DFT results

Within MACE-MPA-0 (machine-learned potential), AgNa₂AsSe₄ (space group I4̄) (remark: without LO-TO splitting) is found to have a highest-frequency Γ mode without LO–TO splitting of 249 cm⁻¹.